Calculated properties

low-cristobalite SiO₂ (101) facet terminated by single silanols at 4.9/nm², O atom (in C6H18N3O3Sn; bonded to H and O; donating an H bond to O) of the adsorbed product of the step O-Sn(NMe2)3* + O3 → O-Sn(NMe2)2(NMeCH2-OOOH)* (earlier: Sn(NMe2)4 binds at O-H and loses NMe2 as HNMe2), 0.61 nm⁻² coverage by r2SCAN on r2SCAN+rVV10 geometries (remark: the product may have lower forms) → ground-state Bader charge of O -0.63 e